Simulation summary

| Formula | Space group | Case | Functional | Result |
|---|---|---|---|---|
| Ag$_{2}$Al$_{2}$S$_{3}$Te | C2 | -0.8% uniaxial deformation along [001] | r2SCAN | energy relative to the unstrained cell 0.185 meV/atom; uniaxial stress, positive in tension -0.311 GPa |
| V$_{3}$Mo$_{2}$ | R$\bar{3}$m | +1.5% uniaxial deformation along [11$\bar{2}$0] | PET-OMat-S (machine-learned potential) | energy relative to the unstrained cell 0.998 meV/atom; uniaxial stress, positive in tension 1.435 GPa |
| Sr5N2Se2 | C2/m | +3% biaxial strain in the (001) plane, other dimensions held | MACE-MPA-0 (machine-learned potential) | energy relative to the unstrained cell 15.38 meV/atom; mean in-plane stress, positive in tension 2.816 GPa |
| YbPt5 | Cm | -1% biaxial strain in the (001) plane | SevenNet-l3i5 (machine-learned potential) | energy relative to the unstrained cell 2.659 meV/atom; mean in-plane stress, positive in tension -2.275 GPa |
| Mg2AlSbN4 | Pmn21 | +1.5% uniaxial strain along [001] | PET-OMat-S+D3(BJ) (machine-learned potential) | energy relative to the unstrained cell 1.749 meV/atom; uniaxial stress, positive in tension 3.086 GPa |
| Ni$_{4}$In$_{3}$Sn$_{2}$Sb | P3m1 | (0001)-plane biaxial strain: -3.6%, cell clamped out of plane | CHGNet 0.3.0 (machine-learned potential) | energy relative to the unstrained cell 31.47 meV/atom; mean in-plane stress, positive in tension -8.003 GPa |
| Mg2Ag3Cd3 | P-6m2 | +1.6% uniaxial strain along [1-100], other dimensions held | PET-OMAD-S (machine-learned potential) | energy relative to the unstrained cell 1.511 meV/atom; uniaxial stress, positive in tension 1.625 GPa |
| NiWSe4 | P2/c | +1.5% uniaxial strain along [100] | SevenNet-l3i5 (machine-learned potential) | energy relative to the unstrained cell 0.764 meV/atom; uniaxial stress, positive in tension 0.848 GPa |